Simulation summary

crystal & case & method & remark & energy of the saddle point relative to the starting site, without zero-point energy [eV] \\
\hline
outward diffusion of F at the Si-terminated hexagonal MoSi2(10-11) surface & 1.4 F atoms/nm², from its most stable site 2.15 to 4.3 Å deep to that up to 2.15 Å deep & RPBE on rescaled rev-vdW-DF2 geometries & not checked against measurements; metastable, as a structure with a displaced host atom lies lower; the saddle leads to a state with a displaced host atom; not the effective barrier, as the route passes a lower minimum that would trap the atom & 0.50 \\
outward diffusion of O at the Si-terminated CoSi2(111) surface & the most weakly bound atom of an adsorbed layer of 10.1 O atoms/nm² (5 per cell), with the others left on the surface, from its most stable site 2.58 to 5.16 Å deep to that up to 2.58 Å deep & RPBE on rescaled rev-vdW-DF2 geometries & not checked against measurements; the thin clean slab is slightly more stable with its upper planes slid; the layer reconstructs the surface, and other reconstructions may be lower; metastable, as a structure with a displaced host atom lies lower; the saddle leads to a state with a displaced host atom; not the effective barrier, as the route passes a lower minimum that would trap the atom & 0.43 \\